DFT results

Q: What does DFT-r2SCAN give for the strontium cobalt nitride SrCoN (#131)?
A: The formation energy is -0.58 eV per atom.

Q: What does r²SCAN+U give for Cs3Pu2Cl8 (P-1)?
A: The formation energy is -2.35 eV per atom.

Task: estimate the r²SCAN+rVV10 result for InSnSbSe (R3m).
Answer: formation energy -0.23 eV per atom

Task: estimate the DFT-r2SCAN result for the francium americium fluoride FrAmF₆ (#148).
Answer: formation energy -3.14 eV per atom

Task: estimate the r²SCAN+rVV10 result for the gold zirconium telluride Au₂ZrTe₃ (#12).
Answer: formation energy -0.53 eV per atom

Q: What does DFT-r2SCAN give for the barium rhenium oxide BaReO₄ (#88)?
A: The formation energy is -2.35 eV per atom.

Task: estimate the r²SCAN+rVV10 result for C₂₂H₃₂N₄O₄ (#2).
Answer: formation energy -0.25 eV per atom

Task: estimate the r²SCAN+rVV10 result for C₇H₉AgF₄O₄S₂ (#2).
Answer: formation energy -0.70 eV per atom

Q: What does r²SCAN+rVV10 give for C₁₄H₇NaO₈ (#2)?
A: The formation energy is -0.61 eV per atom.

Task: estimate the DFT-r2SCAN result for Sc3CoRuGa4 (P-6).
Answer: formation energy -0.62 eV per atom

Q: What does DFT-r2SCAN give for Y3Pd2Ga3Ge (P-62m)?
A: The formation energy is -0.82 eV per atom.

Q: What does r²SCAN+rVV10 give for KPuGeSe₄ (#4)?
A: The formation energy is -1.22 eV per atom.

Task: estimate the r²SCAN+rVV10 result for the potassium scandium chromium telluride K₃Sc₃CrTe₈ (#166).
Answer: formation energy -1.22 eV per atom

Task: estimate the DFT-r2SCAN result for MnCu₆Ga intermetallic (#187).
Answer: formation energy -0.04 eV per atom

Task: estimate the r²SCAN+rVV10 result for Cs₂PdI₂Br₄ (#139).
Answer: formation energy -1.12 eV per atom

Task: estimate the DFT-r2SCAN result for the potassium thallium indium oxide K₃Tl₂InO₆ (#12).
Answer: formation energy -1.39 eV per atom